Calculated properties

| Formula | System | Functional | Remark | Result |
|---|---|---|---|---|
| O vacancy occupied by two H atoms in amorphous InGaZnO₄ with a cooling rate of 270 K ps⁻¹ | mean over sites | HISS | a learned potential made the glass; not checked against measurements; a larger cell would probably lower r2SCAN's barrier at some sites | lowest energy barrier for two metal-bonded hydrogen atoms to combine into H₂ in a single hop (charge state 0) 1.94 eV |
| α-cristobalite SiO₂(101) slab with single (Q3) silanols at a coverage of 4.9 nm⁻² | C atom (in C4H11OSi; bonded to 2 H, O and C) of the adsorbed product of the step O-H* + SiMe3(OEt) → O-SiMe2(OEt)* + CH4, coverage 0.61 per nm² | PBEsol ΔSCF on r²SCAN+rVV10 geometries | not checked against measurements; the product may have lower forms | core-level C 1s binding-energy shift (relative to C bonded to 2 H, O and C in gaseous SiMe3(OEt)) 0.60 eV |